Computed values

* LiCa2Ge3 [#58]: r2SCAN meta-GGA colour CIELAB (L*) 70, colour CIELAB (a*) -1, colour CIELAB (b*) -1, colour CIELAB (C*) 2
* Nb4C2BiAs [#187]: r2SCAN meta-GGA colour CIELAB (L*) 79, colour CIELAB (a*) -1, colour CIELAB (b*) 5, colour CIELAB (C*) 5
* Mg5Pd3Zn [#193]: r2SCAN meta-GGA colour CIELAB (L*) 89, colour CIELAB (a*) 1, colour CIELAB (b*) 6, colour CIELAB (C*) 6
* Sr2PtAl [Amm2]: r2SCAN meta-GGA colour CIELAB (L*) 76, colour CIELAB (a*) 1, colour CIELAB (b*) 2, colour CIELAB (C*) 2